First-principles data

compound  symmetry  system  method  remark  result  observed
FePt5  P4/mmm  (110) surface plane, 5.8 Å thick film  PBEsol+DMFT  -  highest long-lived on-site d-electron moment in the paramagnetic (PM) phase 2.882 μB; maximum equal-time d-shell moment 3.016 μB  -
Y3Zn  P4/mmm  substitutional Ga impurity at the Zn site, 1 out of 8  DFT (PBEsol)  -  energy of substitution -0.6 eV  -
RbLi2InCl6  R-3  (11-20) surface plane, 9.6 Å thick film  vdW-DF-C09  doubtful: it includes the strain energy of another functional's geometry  specific surface energy 0.4 J m-2  -
ordered BaCuCrTe2.5S0.5  Pm  -  DFT (r2SCAN)  -  crystallographic density D_x 5.922 g/cm³; average nearest-neighbour interatomic distance 2.714 Å; lattice constant a 7.995 Å; length of lattice vector b 4.151 Å; unit cell dimension c 10.52 Å; β (conventional cell) 109.3 deg  -
LiAgMn2TiSe6  P312  -  WC  doubtful: it includes the strain energy of another functional's geometry  formation energy from the elements -0.6 eV per atom  -
Ga2PAs  R-3m  (11-20) surface, 9.8 Å film  hybrid DFT (HSE06)  -  calculated lowest direct bandgap 1.476 eV  GaP0.5As0.5 (alloy, F-43m): smallest direct gap = 2.04 eV (polycrystal, 1e+17 carriers per cm³, 300 K, electroreflectance)
MoCr4  I4/m  (100) surface plane, 6.5 Å thick film  DFT (PBEsol)  -  specific surface energy 3.5 J m-2  -
Ti6Ga2C  Fm-3m  Si substituting for Ga, 1 in 8  optPBE-vdW  doubtful  total magnetization of the cell 5.016 μB  -
MgYRh  P-62m  -  DFT (PBEsol)  -  volume 20 Å3/atom  -
Ca2Pd3Sb4  I4/mmm  neutral Sb vacancy (next to 2 Pd), 36-atom cell  TASK  -  density of states within about 0.4 eV of the Fermi energy 0.359 states/eV per atom  -
W2Ru2Cu3Ni  Fmmm  -  hybrid DFT (HSE06)  -  formation energy from the elements 0.3 eV per atom  -
Hg4Sr3ZnO8  R-3m  -  hybrid DFT (HSE06)  -  crystallographic density D_x 7.063 g/cm³; average nearest-neighbour interatomic distance 2.067 Å; lattice constant a 7.407 Å; unit cell dimension c 18.68 Å; average distance d_avg from Zn to the 6 nearest atoms 2.253 Å; average distance d_avg from Sr to the 6 nearest atoms 2.500 Å  -
Al6As5Sb  P3m1  neutral As vacancy (site 2 of 5), 48-atom cell, from the pure elements  MACE-MPA-0 (machine-learned potential)  -  E_form 3.3 eV  -
Si5CGe4  P1  -  hybrid DFT (HSE06)  -  density of states within about 0.4 eV of the Fermi energy 0.022 states/eV per atom  -
Sc2TiZn3  P4/mmm  (101) surface plane, 12.3 Å thick film  hybrid DFT (HSE06)  -  work function φ 3.6 eV  -
Ag2SiS3  Cmc21  Sn substituting for Si, 1 in 6  DD-r2SCANH  -  calculated largest gap near E_F 2.344 eV; calculated ε(lowest unoccupied) − ε(highest occupied) 2.344 eV  -
Ca2LaCu  P4mm  (110) surface, 7.6 Å film  r2SCAN+SOC  doubtful: it includes the strain energy of another functional's geometry  specific surface energy 0.6 J m-2  -
AlGeO3  P-31m  (10-10) surface plane, 16.8 Å thick film  MS-PBEl  -  calculated lowest direct bandgap 3.616 eV  -
CaYAuGe  F-43m  (110) surface plane, 7.5 Å thick film  DFT (r2SCAN)  doubtful  density of states within about 0.2 eV of the Fermi energy 0.215 states/eV per atom  -
KNaCdSnS4  I-4  (100) surface plane, 13.9 Å thick film  SCAN+rVV10  -  calculated electronic band gap 2.3 eV  -
BeZnGe2As4  C2  -  hybrid DFT (HSE06)  -  calculated electronic band gap 1.4 eV  -
HfCrP  P-62m  -  DFT (r2SCAN)  -  formation energy from the elements -0.9 eV per atom  -
BaCo2Ga5  Immm  (100) surface, 6.1 Å film  DFT (r2SCAN)  -  density of states within about 0.2 eV of the Fermi energy 0.518 states/eV per atom  -
BaGeOsO6  P312  -  DFT (PBEsol)  -  stiffness matrix element C33 92.01 GPa; stiffness matrix element C44 28.19 GPa; ν_VRH 0.336; v_L (polycrystal) 4.668 km/s; transverse sound velocity v_t of the polycrystalline aggregate 2.321 km/s; Debye temperature from elastic constants 319.2 K  -
B5P2AsSb2  C2  substitutional Bi impurity at the Sb site, 1 out of 8  DFT (r2SCAN)  -  energy of substitution 1.1 eV  -
MgY2S3  I4/mmm  (001) surface plane, 8.2 Å thick film  DFT (PBEsol)  -  specific surface energy 1.0 J m-2  -
ordered Ba5As1.5P1.5  Amm2  -  PET-MAD-S 1.6 (machine-learned potential)  -  Γ-point frequency of the computational cell's topmost phonon branch 201.9 cm^-1  -
NbMnFeAl  F-43m  (110) surface plane, 8.3 Å thick film  TASK  doubtful  work function φ 4.3 eV  -
Cd2SeTe  Pmm2  neutral Cd vacancy (site 5 of 6), 24-atom cell, from the pure elements  MS0  doubtful: it includes the strain energy of another functional's geometry  E_form 2.8 eV  -
lead zirconium oxide  Pbam  substitutional Ge impurity at the Pb site (8-fold site), 1 out of 8  r2SCANh  -  calculated largest gap near E_F 3.653 eV; calculated ε(lowest unoccupied) − ε(highest occupied) 3.653 eV  -
Ru5Ni  R32  (10-10) surface plane, 6.6 Å thick film  hybrid DFT (HSE06)  -  density of states within about 0.2 eV of the Fermi energy 0.800 states/eV per atom  -
Ga3NP2  I-4m2  (100) surface, 5.5 Å film  DFT (PBEsol)  -  electron affinity χ 4.8 eV  -